DFT results

With HSE06 on r²SCAN+rVV10 geometries, we obtain for a parallel bilayer of BN in Ab Bc stacking (under a vertical pressure of 2 GPa, sites lettered from the bottom, anions in capitals) (remark: not checked against measurements) an average electrostatic potential at the top-layer atoms relative to the bottom-layer atoms of 156.6 mV.